DFT results

PtNi3Al4 (I4/mmm), neutral Pt vacancy, 32-atom cell, from the pure elements by DFT-HSE06 (remark: doubtful: it includes the strain energy of another functional's geometry) -> ΔE_f 2.36 eV
Cu3Au-type PtCu3, Sc_Pt, 1 of 8 replaced by DFT-PBEsol -> ΔE_sub -0.15 eV
Ag1 Tb1 Te2 (100) surface (P-421m, tetragonal), 6.9 Å thick film by DFT-PBEsol (remark: not the ground state) -> average nearest-neighbor distance 2.804 angstrom, separation of the film's two opposite outermost atomic planes 6.814 angstrom, minimum distance between any two atoms 2.699 angstrom
In3Ga2P4Sb (Cm) by DFT-PBEsol -> mean atomic volume 24.8 Å3/atom
Hf1 Se6 V1 Zr1 (R3, rhombohedral) by HSE06+D3(BJ) (remark: doubtful: it includes the strain energy of another functional's geometry) -> heat of formation -1.25 eV atom⁻¹
Sc2Ir (Fd-3m), Ti substituting for Sc (6-fold site), 1 in 16 by TM -> electronic density of states near the Fermi level (within about 0.4 eV) 0.829 states/eV per atom
Ir1 K1 S2 (11-20) surface (R3m, rhombohedral), 9.2 Å thick film by DFT-r2SCAN -> ionization potential (IP) 3.48 eV
AgRh5Se8 (F-43m) by SevenNet-l3i5 (machine-learned potential) -> heat of formation -0.38 eV atom⁻¹